Simulation summary

Q: What does PBEsol+D3(BJ) give for rhombohedral MgGeN2 (space group R3m, no. 160) (remark: without LO-TO splitting)?
A: The highest-frequency Γ mode without LO–TO splitting is 821 cm-1.